Simulation summary

HSEsol predicts that zincblende Si0.5Ge0.5 has a calculated Eg^dir of 2.455 eV.

rev-vdW-DF2 predicts that AlBN2 (space group No. 51) (remark: doubtful) has a mh* (harmonic average over directions) of 1.842 m_0.